MgZn4O5 (No. 160), (0001) biaxial strain, ε = +1.5%
functional: PBE
strain perpendicular to the (0001) plane: -1.113 %

YInO3 (R32)
functional: vdW-DF-cx
formation energy per atom: -2.73 eV/atom

BaPbSn2O6 (No. 25)
functional: MS2
remark: doubtful
m_h* (harmonic average over directions): 1.240 m_0

SnGeSi2O8 (No. 10)
functional: SevenNet-0 (machine-learned potential)
lowest zone-centre optic mode frequency (negative when imaginary): 143.3 1/cm

HgSnAsBi (No. 160)
functional: optB88-vdW
average volume per atom: 34.7 Å3/atom

VAlO3 (No. 155)
functional: PBE+U
net magnetization: 0.40 μ_B/atom

Ti (Fm-3m)
functional: EAM (force field)
Voigt–Reuss–Hill shear modulus: 34.02 GPa
E_VRH: 91.53 GPa
elastic tensor component C11: 119.9 GPa
elastic tensor component C12: 87.82 GPa
elastic tensor component C44: 55.99 GPa
ν_H: 0.345
measured: Ti (P63/mmc): Young's modulus = 115.7 GPa (293 K); Ti (hcp, P63/mmc): Poisson's ratio = 0.34; Ti (α (hcp), P63/mmc): shear modulus = 44 GPa (293 K)

AlB3N3P (No. 156)
functional: GW (G0W0@PBE)
calculated bandgap energy: 1.41 eV